[PET-MAD-S 1.6 (machine-learned potential)] AlB4N5 [I-4m2]: volume = 6.7 Å³ per atom
[r2SCAN] Ca2Si3 [Immm]: volume = 20.9 Å³ per atom
[PBEsol] Fe5NiGa2 [I4/mmm], (100)-plane biaxial strain: -2%: volume = 11.2 Å³ per atom
[LDA] LuPb [Cmcm]: volume = 25.9 Å³ per atom
[PET-MAD-S 1.6 (machine-learned potential)] ordered WNbSi3.5Ge0.5 [I4mm]: volume = 14.1 Å³ per atom
[r2SCAN] SnPb3C2Ge2 [Pmm2], (001)-plane biaxial strain: -1.6%: volume = 23.8 Å³ per atom
[PBEsol] Mo6RhNi [Pm-3]: volume = 14.5 Å³ per atom
[r2SCAN] YLuZnIn [I-4m2]: volume = 23.7 Å³ per atom
[mBEEF] ReIr3 [P6_3/mmc]: volume = 13.7 Å³ per atom
[r2SCAN] TaV2SiC4 [P3m1], (10-10)-plane biaxial strain: +1%: volume = 11.9 Å³ per atom
[HSE06] Ba2SrHf2O7 [I4/mmm]: volume = 15.5 Å³ per atom
[PET-OMAD-S (machine-learned potential)] Ca2CdH6 [Fm-3m]: volume = 10.7 Å³ per atom
[HSE06] TaNb2Au6 [R-3m], 6 GPa: volume = 16.6 Å³ per atom
[r2SCAN] Hf2SbS [R3m]: volume = 20.1 Å³ per atom
[HSE06] ordered Hg0.6Zn0.4Te [I-4m2], uniaxial strain ε = +2.4% along [001]: volume = 32.9 Å³ per atom
[WC] Rh4Zn3Al [I4/mmm]: volume = 13.2 Å³ per atom